Formula; Space group; System; Theory; Remark; Result
InGaZnO4 with an amorphous structure; -; "10 O atoms (those within 4 Å of the defect) at interstitial H (charge -1; as H on metal; nearest metals Zn at 1.6 Å, Ga at 1.9 Å, Zn at 2.7 Å, Zn at 3.0 Å and Zn at 3.6 Å)"; r²SCAN; "not checked against measurements; a learned potential made the glass; usually not the lowest form at this charge; without the cell's charged background, about 0.2 eV higher per unit of positive charge"; average defect-induced change in the initial-state O 1s binding energy of the same atoms -0.17 eV
amorphous SiO2 with 4.1 OH per nm²; -; "reaction O-[C3H9Si]* + Ir(acac)3 → O-Ir(acac)2* + [C3H9Si]acac (Ir(acac)3 = tris(acetylacetonato)iridium) at a full inhibitor layer of (dimethylamino)trimethylsilane (bound by SiMe3(NMe2) + H* → SiC3H9* + C2H7N; 2.8 per nm²), 1.45 nm² cell, gas at 10 Pa"; transition-state theory on optB88-vdW//r2SCAN+rVV10; "not checked against measurements; crowded by its periodic images; from a constrained structure, not a true saddle; one patch of a glass that a learned potential made; the slab has a lower form; with estimated vibrations"; log10 of the surface reaction rate constant relative to the adsorbed state, k in s⁻¹, T = 250 °C -37.9
4H-SiC; P63mc; F on C's site next to a vacancy of Si, 4H polytype, charge +1, spin 1, on the hexagonal site of Si and the quasi-cubic site of C, about Cs symmetry, nucleus: Si with 4 C at 1.83 to 1.91 Å, 1.83 Å from the atom with the most spin, mean of 2 alike, the higher in isotropic coupling's size of 2 such; r2SCAN on HSE06 geometries; -; Voronoi spin population of the atom 0.001 electrons
monoclinic HfO₂; -; substitutional technetium on the hafnium site, lowest-energy configuration for each charge state; r²SCAN; "the supercell may bias an open shell's anisotropy; not checked against measurements"; "lowest principal value of the elastic dipole tensor for q = -1, EF = E_VBM (positive = expansive) -4.8 eV; second-largest principal value of the elastic dipole tensor Pij at q = -1 with the Fermi level at the valence band edge (positive sign for expansion) 1.8 eV; largest principal elastic dipole component, q = -1, Fermi level referenced to and set at the VBM (positive sign for lattice dilation) 5.6 eV"